Calculated properties

Formula & Symmetry & System & Functional & Remark & Result \\
\hline
single gas-phase pair of neutral F and Ba atoms & - & lowest electronic state found, head-on collision, by centre-of-mass energy & scalar-relativistic Hartree-Fock & not checked against measurements & distance of closest approach (at 1000 eV) 0.4944 Å; distance of closest approach (at 3000 eV) 0.3269 Å \\
electron-impact ion-pair formation from gas-phase GeH2(NH2)2 giving GeH(NH2)2⁺ and H⁻ & - & - & CCSD(T)//ωB97X-D3(BJ) & not checked against measurements & thermochemical threshold energy at 0 K 9.02 eV \\
Cl at the Σ11 (113)[1-10] symmetric tilt grain boundary in fcc Rh & - & substituting for Rh, 2.78 solute atoms per nm² & PBEsol + Landauer transport & the same calculation in r2SCAN missed its lab check on pure metals' clean boundaries & specific resistance added to the clean boundary's 0.129 fΩ m²; specific resistance 0.330 fΩ m²; mean electron reflection probability 43.6 %; Landauer conductance per area 1.322 ×10¹⁵ S/m² \\
single gas-phase pair of neutral He and W atoms & - & lowest electronic state found, relative to the separate atoms & scalar-relativistic PBE0 & not checked against measurements; lacks spin-orbit coupling, which matters here & interaction energy (1.2 Å apart) 8.538 eV; interaction energy (1.3 Å apart) 5.511 eV; interaction energy (1.4 Å apart) 3.675 eV; interaction energy (1.5 Å apart) 2.591 eV; interaction energy (1.6 Å apart) 1.958 eV; interaction energy (1.8 Å apart) 1.034 eV \\
β-Si3N4(0001) surface with 6.0 NH2 and 6.0 NH groups per nm² & - & surface N atom (bonded to 3 H and Si; donating an H bond to N, donating an H bond to O, donating an H bond to S; level with the adsorbate-free surface's top heavy atom) beside reacted MeSO3H (split into CH3O3S (with no bond to the surface) and H (on N)), coverage 0.67 per nm² & HSE06 ΔSCF on r²SCAN+rVV10 geometries & its lab check passed, but had no case like this; other products may be lower & core-level N 1s binding energy (from the vacuum level of the adsorbate-free surface, calibrated to one measured line) 404.41 eV; core-level N 1s binding-energy shift (relative to the substrate's own line) 3.97 eV \\
BN & F-43m & in shear on (111) along [11-2], other stresses relaxed & r2SCAN meta-GGA & - & stiffness of the softest long-wavelength acoustic wave (at 30.6% shear strain) 50.4 GPa \\
gaseous trichloro(propyl)silane (Si(nPr)Cl3) & - & Si atom (bonded to C and 3 Cl), isolated molecule & r²SCAN ΔSCF on r²SCAN+rVV10 geometries & - & core-level Si 2p3/2 binding energy (from the vacuum level, calibrated to one measured line) 108.90 eV; core-level Si 2p3/2 binding-energy shift (relative to Si bonded to 4 H in gaseous SiH4) 1.80 eV; initial-state part of the Si 2p3/2 shift (relative to Si bonded to 4 H in gaseous SiH4) 2.55 eV; final-state (screening) part of the Si 2p3/2 shift (relative to Si bonded to 4 H in gaseous SiH4) -0.75 eV \\
initially bare MgO(100), after adsorbing 17.0 HF per nm² & - & reaction HF(g) → HF(surface, split or whole), 1.41 nm² cell & rev-vdW-DF2//r²SCAN+rVV10 & not checked against measurements; a rebuilt layer, which a real surface needn't reach & mean reaction energy (from zero up to this coverage) -1.48 eV; mean reaction energy (from 11.4 per nm² up to this coverage) -1.27 eV \\
asymmetrical tilt grain boundary Σ3 (77-5)/(-1 -1 11), rotation axis [1-10], in fcc Au & - & - & PBEsol + SOC + Landauer transport & the same calculation in r2SCAN missed its lab check & specific resistance 0.243 fΩ m²; mean electron reflection probability (incident from the (77-5) grain) 16.2 %; mean electron reflection probability (incident from the (-1 -1 11) grain) 18.4 %; Landauer conductance per area 0.7110 ×10¹⁵ S/m² \\
reaction AlH3(N(CH3)3)* → AlH2(N(CH3)3)* + H* on Al/Ni-terminated NiAl(110) precovered with 22.4 Ni per nm² & - & 0.94 nm² cell & harmonic transition-state theory on RPBE//rev-vdW-DF2 & may be too fast, as any rise to the separated fragments isn't counted & log10 of the reaction probability per collision from the gas (300 °C) 0.0 \\
PCl3/hydroxylated m-ZrO2(-111), bridging OH density 4.5 nm⁻² & - & coverage 0.75 per nm², intact & r²SCAN+rVV10 & not checked against measurements; at best metastable, as a reacted form is lower in r2SCAN+rVV10 & adsorption energy (negative if bound) -0.81 eV \\
the gas-phase silylation BCl3 + Si2H6 → BCl2SiH3 + SiH3Cl & - & - & ωB97X-D3(BJ) & - & activation entropy at 298 K and 1 bar (from separated reactants, singlet path) -167.8 J/(mol K); zero-point contribution to the activation enthalpy (from separated reactants, singlet path) 8.9 kJ/mol \\
Ba-substituted m-phase Hf0.5Zr0.5O2 (P21/c) with a Ba cation fraction of 6.25% and a compensating O-vacancy fraction of 3.12% & - & stress-free, one quasi-random Hf15Zr15Ba2O62 cell & DFT-LDA & not checked against measurements & energy relative to the polar Pca21 phase -16.2 meV per formula unit \\
w-Al0.75Sc0.25N:Ga with Ga at 8.33% of cation sites & - & (0001) film at +2% biaxial strain, one quasi-random Al32Sc12Ga4N48 cell & DFT-LDA & not checked against measurements & lattice constant a 3.268 Å; lattice constant c 4.851 Å \\
gas-phase dissociation TiF4(NCMe)⁺ (rearranged) → TiF4 + MeCN⁺ & - & NCMe: acetonitrile & ωB97M-V//ωB97X-D3(BJ) & not checked against measurements & dissociation energy at 0 K 1.42 eV \\
SiFCH3 adsorbed on Si-terminated NiSi2(111) & - & - & RPBE//rev-vdW-DF2 & the same calculation in rev-vdW-DF2 missed its lab check & formation energy (against CH4(g), SiH4(g), HF(g) and H2(g)) -0.52 eV \\
amorphous HfO2 with 6.7 OH per nm² & - & reaction Hf(NMe2)4 → HfC8H24N4(H)* (in which the surface's O-H bond parts, with what it took from the surface in brackets; Hf(NMe2)4 = tetrakis(dimethylamido)hafnium) at a full inhibitor layer of butylamine (bound by BuNH2 + OH* → C4H10N* + H2O; 4.2 per nm²), 1.19 nm² cell & HSE06-D3(BJ)//r²SCAN+rVV10 & not checked against measurements; an unconfirmed saddle; one patch of a glass that a learned potential made & transition-state energy (relative to the separated reactants) 0.27 eV; activation barrier (from the adsorbed state) 1.05 eV; shift of the transition-state energy by the inhibitor (inhibited less uninhibited surface, each at its best site) 2.74 eV \\
Ru(0001) (clean surface) & - & reaction SiMe2(tBu)(NMe2) → SiMe2(tBu)* + NMe2* (SiMe2(tBu)(NMe2) = (tert-butyl)(dimethylamino)dimethylsilane), 1.01 nm² cell & optB88-vdW//r²SCAN+rVV10 & r2SCAN+rVV10 missed its lab check on barriers; a lower path may exist; crowded by its periodic images & activation barrier (from the adsorbed state) 1.34 eV; transition-state energy (relative to the separated reactants) 0.30 eV \\
electron-impact ion-pair formation from gas-phase ZrCl2Br giving ZrCl2⁺ and Br⁻ & - & - & PBE0-D3(BJ)//ωB97X-D3(BJ) & not checked against measurements & thermochemical threshold energy at 0 K 8.52 eV \\
exchange reaction HfF4(g) + SiH2Cl2(g) → HfHF3(g) + SiHCl2F(g) & - & - & CCSD(T)//ωB97X-D3(BJ) & not checked against measurements & reaction enthalpy at 298 K 70.6 kJ/mol \\
gas-phase reaction Ta(NEt2)5 → TaH(NEt2)4 + EtN=CHMe & - & - & r²SCAN-D4//PBE0-D3(BJ) & not checked against measurements & reaction enthalpy at 298 K 120.7 kJ/mol \\
diamond cubic Si & Fd-3m & Te on Si's site, charge +1, 1 unpaired electron, no free-carrier scattering, 1e20 defects/cm³ & HSE06 (partly with r²SCAN force constants) + T-matrix and Boltzmann transport & the same calculation in r2SCAN missed its lab check on dopants that give free carriers; leaves out scattering by the defect's spin or reorientation; from a small supercell, whose images affect the defect strongly & lattice thermal conductivity at 200 K 87.7 W/(m K); lattice thermal conductivity at 400 K 52.4 W/(m K); lattice thermal conductivity at 600 K 38.5 W/(m K) \\
gaseous FeCp2⁺ & - & doublet, cation of: bis(cyclopentadienyl)iron & ωB97X-D3(BJ) & - & zero-point energy 4.682 eV \\
ZnO in the flat-layer P6_3/mmc-type hexagonal structure (planarity imposed), 16.7% of cation sites occupied by Mg & - & clamped to the wurtzite phase's (0001) plane at +1% biaxial strain, one quasi-random Zn40Mg8O48 cell & r2SCAN meta-GGA & the same calculation in HSE06 missed its lab check & calculated band gap (counting any defect levels) 1.94 eV \\